Computed values

| Compound | Space group | System | Method | Electronic DOS in a window of about ±0.4 eV centered on the Fermi energy [states/eV per atom] |
|---|---|---|---|---|
| Sc5C | R-3m | B substituting for C, 1 in 4 | LDA | 1.467 |